DFT results

## Ir2PtNiSi4 (Pm, monoclinic), Si-site Ga (site 4 of 4), doped with 25% gallium
DFT-LDA results
electronic density of states near the Fermi level (within about 0.4 eV): 0.322 states/eV per atom

## Ti2ReB2 (P4/mbm)
WC results
electronic density of states near the Fermi level (within about 0.4 eV): 0.297 states/eV per atom

## In3Sn (Cmmm, orthorhombic)
GGA-PBE results
remark: doubtful
electronic density of states near the Fermi level (within about 0.4 eV): 0.466 states/eV per atom

## WTi3Se5Te3 (P3m1, trigonal)
rVV10 results
electronic density of states near the Fermi level (within about 0.4 eV): 0.564 states/eV per atom